DFT results

NiGeS (Pca21); r2SCAN meta-GGA; total (electronic + ionic) dielectric constant: 33.4
Sr4PtSe3 (Pm-3m); r²SCAN+rVV10; total (electronic + ionic) dielectric constant: 12.5
NaB5C (I4/mmm); r2SCAN meta-GGA; total (electronic + ionic) dielectric constant: 8.8
Li2Be2O3 (C2/m); DFT (PBEsol); total (electronic + ionic) dielectric constant: 9.8
CsRb2LuF6 (Pc); r2SCAN meta-GGA; total (electronic + ionic) dielectric constant: 7.9
HgSnF6 (R-3); r2SCAN meta-GGA; total (electronic + ionic) dielectric constant: 7.0
AgScS2 (R-3m); r2SCAN meta-GGA; total (electronic + ionic) dielectric constant: 29.8
rock-salt PbSe (Fm-3m); r²SCAN+rVV10; total (electronic + ionic) dielectric constant: 199.1; vs lab value: static permittivity 250 (rock-salt)
GaGeSiP (R3m); HSE06 hybrid DFT; total (electronic + ionic) dielectric constant: 11.9
RbLiHfTe3 (P21/m); r2SCAN meta-GGA; total (electronic + ionic) dielectric constant: 17.1
BiGaO3 (Cm); r2SCAN meta-GGA; total (electronic + ionic) dielectric constant: 35.7
Ba2NdAlO5 (P21); r2SCAN meta-GGA; total (electronic + ionic) dielectric constant: 22.1
CsLiHfSe3 (Cmcm); r²SCAN+rVV10; total (electronic + ionic) dielectric constant: 32.5
3R-AgRhO2; r²SCAN+rVV10; total (electronic + ionic) dielectric constant: 12.2
NaSnP (R3m); r²SCAN+rVV10; total (electronic + ionic) dielectric constant: 13.9
KSc(SO4)2 (P-3); r²SCAN+rVV10; total (electronic + ionic) dielectric constant: 7.2
Ba(BF4)2 (C2/m); r²SCAN+rVV10; total (electronic + ionic) dielectric constant: 6.3
CsTa(BO3)2 (R-3m); HSE06 hybrid DFT; total (electronic + ionic) dielectric constant: 9.6
TlNbWO6 (R3m); r2SCAN meta-GGA; total (electronic + ionic) dielectric constant: 25.4
SrGeP2Se6 (P21); r²SCAN+rVV10; total (electronic + ionic) dielectric constant: 12.0
alumotantite (AlTaO4); r2SCAN meta-GGA; total (electronic + ionic) dielectric constant: 33.0
RbGeI3 (Cc); r²SCAN+rVV10; total (electronic + ionic) dielectric constant: 11.6
KCu2TaS4 (P2); r²SCAN+rVV10; total (electronic + ionic) dielectric constant: 6.3
TlPb2S2Br (C2/m); r²SCAN+rVV10; total (electronic + ionic) dielectric constant: 36.5
LiSc(CN2)2 (C2/m); r²SCAN+D4; total (electronic + ionic) dielectric constant: 12.8
Ca4Ti3O10 (Pbca); r2SCAN meta-GGA; total (electronic + ionic) dielectric constant: 197.1
C2HN3 (Cmc21); r2SCAN meta-GGA; total (electronic + ionic) dielectric constant: 7.1
ZrO(SO4) (Cmc21); r²SCAN+D4; total (electronic + ionic) dielectric constant: 9.4
KNbMoO6 (P1); r2SCAN meta-GGA; total (electronic + ionic) dielectric constant: 37.7
HfS3 (P21/m); r²SCAN+rVV10; total (electronic + ionic) dielectric constant: 10.0
antiperovskite Mg3AsN (Pm-3m); HSE06 hybrid DFT; total (electronic + ionic) dielectric constant: 30.8
PbPtO2 (Imma); r2SCAN meta-GGA; total (electronic + ionic) dielectric constant: 18.3